First-principles data

Compound  Space group  Case  Theory  Remark  Result
GaAlP2  P-4m2  -  GGA-PBE  doubtful  CBM effective mass 0.40 m0
BaSnO2  P4mm  biaxially strained by -0.75% in the (001) plane  r2SCAN meta-GGA  -  E_strain 0.477 meV atom⁻¹; average of the two in-plane principal stresses (tension taken as positive) -0.567 GPa